Calculated properties

Calculations on Ca2AgAu3Si2S8 (space group P2, monoclinic) with r²SCAN0 yield an onset of strong absorption (10 per μm) of 4.233 eV, a reflectance at 589 nm of 16.35 %, a refractive index at 589 nm of 2.358, an extinction coefficient at 589 nm of 0.000, a refractive index at 193 nm of 2.648 and an extinction coefficient at 193 nm of 1.647.
With DFT-PBEsol, we obtain for a Pb-on-Mo substitution (PbMo) (site 1 of 2) in β-MgMoO4 (on 1 of 4 sublattice sites) an onset of strong absorption (10 per μm) of 3.542 eV, a reflectance at 589 nm of 14.30 %, a refractive index at 589 nm of 2.183, an extinction coefficient at 589 nm of 0.240, a refractive index at 193 nm of 2.073 and an extinction coefficient at 193 nm of 0.862.
With DFT-PBEsol, we obtain for Ag3TeSeS2F (space group Cm, monoclinic) an onset of strong absorption (10 per μm) of 1.449 eV, a reflectance at 589 nm of 33.49 %, a refractive index at 589 nm of 3.283, an extinction coefficient at 589 nm of 1.183, a refractive index at 193 nm of 2.034 and an extinction coefficient at 193 nm of 1.514.
Calculations on RaNaAgSiS4 (space group C2) with MS-B86bl yield an onset of strong absorption (10 per μm) of 3.573 eV, a reflectance at 589 nm of 16.01 %, a refractive index at 589 nm of 2.334, an extinction coefficient at 589 nm of 0.000, a refractive index at 193 nm of 2.383 and an extinction coefficient at 193 nm of 1.453.
With DFT-r2SCAN, we obtain for Sr2InGa3S8 (strontium indium gallium sulfide) (space group P222, orthorhombic) an onset of strong absorption (10 per μm) of 3.855 eV, a reflectance at 589 nm of 17.36 %, a refractive index at 589 nm of 2.428, an extinction coefficient at 589 nm of 0.000, a refractive index at 193 nm of 2.703 and an extinction coefficient at 193 nm of 1.912.
With ωB97X, we obtain for Pb2MoO5 (lead molybdenum oxide) (space group I4mm, tetragonal) an onset of strong absorption (10 per μm) of 8.067 eV, a reflectance at 589 nm of 8.966 %, a refractive index at 589 nm of 1.855, an extinction coefficient at 589 nm of 0.000, a refractive index at 193 nm of 2.107 and an extinction coefficient at 193 nm of 0.000. As measured, Pb2MoO5 (C2/m) has a refractive index of 2.18 (single crystal, at 633 nm).
With DFT-HSE06, we obtain for Ca4GeTe4S (space group I4, tetragonal) an onset of strong absorption (10 per μm) of 3.171 eV, a reflectance at 589 nm of 23.28 %, a refractive index at 589 nm of 2.865, an extinction coefficient at 589 nm of 0.000, a refractive index at 193 nm of 1.945 and an extinction coefficient at 193 nm of 1.962.
With DFT-HSE06, we obtain for SrPbBaBN3 (space group I4/mmm) an onset of strong absorption (10 per μm) of 2.279 eV, a reflectance at 589 nm of 28.67 %, a refractive index at 589 nm of 3.292, an extinction coefficient at 589 nm of 0.199, a refractive index at 193 nm of 1.792 and an extinction coefficient at 193 nm of 1.061.
Calculations on ordered ZnAs1.75P0.25 (space group P1, triclinic) with B1WC yield an onset of strong absorption (10 per μm) of 2.426 eV, a reflectance at 589 nm of 32.80 %, a refractive index at 589 nm of 3.680, an extinction coefficient at 589 nm of 0.003, a refractive index at 193 nm of 2.016 and an extinction coefficient at 193 nm of 2.728.
With r²SCAN+rVV10, we obtain for Ca3PbMo2O10 (calcium lead molybdenum oxide) (space group Pmm2, orthorhombic) an onset of strong absorption (10 per μm) of 3.095 eV, a reflectance at 589 nm of 13.87 %, a refractive index at 589 nm of 2.187, an extinction coefficient at 589 nm of 0.000, a refractive index at 193 nm of 2.029 and an extinction coefficient at 193 nm of 0.878.
With DFT-PBEsol, we obtain for ScGa2AlN4 (scandium gallium aluminum nitride) (space group Ama2, orthorhombic) an onset of strong absorption (10 per μm) of 3.817 eV, a reflectance at 589 nm of 20.21 %, a refractive index at 589 nm of 2.634, an extinction coefficient at 589 nm of 0.000, a refractive index at 193 nm of 2.142 and an extinction coefficient at 193 nm of 2.177.
With DFT-HSE06, we obtain for HfZr2TiSi4O16 (space group P-4m2, tetragonal) an onset of strong absorption (10 per μm) of 4.790 eV, a reflectance at 589 nm of 10.07 %, a refractive index at 589 nm of 1.930, an extinction coefficient at 589 nm of 0.000, a refractive index at 193 nm of 2.089 and an extinction coefficient at 193 nm of 0.306.
With mBJ, we obtain for Al2TaNbO8 (space group P2) an onset of strong absorption (10 per μm) of 4.556 eV, a reflectance at 589 nm of 12.46 %, a refractive index at 589 nm of 2.091, an extinction coefficient at 589 nm of 0.000, a refractive index at 193 nm of 2.215 and an extinction coefficient at 193 nm of 1.022.
Calculations on Fe2Si8As3P5 (space group P1) with HLE16 yield an onset of strong absorption (10 per μm) of 1.804 eV, a reflectance at 589 nm of 45.65 %, a refractive index at 589 nm of 4.934, an extinction coefficient at 589 nm of 1.048, a refractive index at 193 nm of 1.462 and an extinction coefficient at 193 nm of 2.989.
Calculations on CoAsS (space group P213, cubic) with revTPSS yield an onset of strong absorption (10 per μm) of 1.459 eV, a reflectance at 589 nm of 53.58 %, a refractive index at 589 nm of 5.066, an extinction coefficient at 589 nm of 2.619, a refractive index at 193 nm of 1.284 and an extinction coefficient at 193 nm of 2.065.
With v2-sregTM, we obtain for PbSi2C3 (space group P3m1, trigonal) an onset of strong absorption (10 per μm) of 2.558 eV, a reflectance at 589 nm of 29.79 %, a refractive index at 589 nm of 3.395, an extinction coefficient at 589 nm of 0.160, a refractive index at 193 nm of 2.711 and an extinction coefficient at 193 nm of 2.837.
Calculations on Al4Ga2AsP5 (space group P1, triclinic) with TASK yield an onset of strong absorption (10 per μm) of 3.846 eV, a reflectance at 589 nm of 22.60 %, a refractive index at 589 nm of 2.812, an extinction coefficient at 589 nm of 0.000, a refractive index at 193 nm of 2.380 and an extinction coefficient at 193 nm of 2.964.
Calculations on CdSe (cadmium selenide) (space group P42/mnm, tetragonal) with AM05 yield an onset of strong absorption (10 per μm) of 2.404 eV, a refractive index at 193 nm of 2.012 and an extinction coefficient at 193 nm of 1.798. As measured, CdSe (wurtzite, P63mc) has a refractive index of 2.55 (at 860 nm).
With DFT-PBEsol, we obtain for Mg2AgGaSe3S (space group Cm, monoclinic) an onset of strong absorption (10 per μm) of 2.604 eV, a reflectance at 589 nm of 23.89 %, a refractive index at 589 nm of 2.897, an extinction coefficient at 589 nm of 0.195, a refractive index at 193 nm of 2.323 and an extinction coefficient at 193 nm of 1.985.
With SCAN, we obtain for Ca3SbBr3 (space group Pm-3m, cubic) an onset of strong absorption (10 per μm) of 2.490 eV, a reflectance at 589 nm of 20.27 %, a refractive index at 589 nm of 2.620, an extinction coefficient at 589 nm of 0.201, a refractive index at 193 nm of 2.051 and an extinction coefficient at 193 nm of 0.832.
With r²SCANh, we obtain for TlIn2WO3F3 (space group R3, rhombohedral) an onset of strong absorption (10 per μm) of 3.366 eV, a reflectance at 589 nm of 16.42 %, a refractive index at 589 nm of 2.362, an extinction coefficient at 589 nm of 0.000, a refractive index at 193 nm of 1.555 and an extinction coefficient at 193 nm of 1.145.
Calculations on RbCsAu4AsP (space group F222, orthorhombic) with r²SCAN+rVV10 yield an onset of strong absorption (10 per μm) of 1.424 eV, a reflectance at 589 nm of 39.91 %, a refractive index at 589 nm of 3.044, a refractive index at 193 nm of 1.529 and an extinction coefficient at 193 nm of 1.063.
With r²SCAN-L, we obtain for Na2Te2AsPO10 (space group P1) an onset of strong absorption (10 per μm) of 4.096 eV, a reflectance at 589 nm of 11.23 %, a refractive index at 589 nm of 2.008, an extinction coefficient at 589 nm of 0.000, a refractive index at 193 nm of 1.810 and an extinction coefficient at 193 nm of 1.090.
With DFT-HSE06, we obtain for CsTlCdTiO4 (space group I-4, tetragonal) an onset of strong absorption (10 per μm) of 4.444 eV, a reflectance at 589 nm of 10.71 %, a refractive index at 589 nm of 1.973, an extinction coefficient at 589 nm of 0.000, a refractive index at 193 nm of 2.150 and an extinction coefficient at 193 nm of 0.783.